triclinic Ir2SnGeSe8 (No. 2) / r2SCAN+D3(BJ) / average distance from Ge to its 6 nearest neighbors: 2.590 angstrom
Pd2SiGeS8 (P-1) / r2SCAN+D3(BJ) / average distance from Ge to its 6 nearest neighbors: 2.392 angstrom
Ti3GeTe8 (P2) / DFT-r2SCAN / average distance from Ge to its 6 nearest neighbors: 2.899 angstrom / average distance from Ti to its 6 nearest neighbors: 2.760 angstrom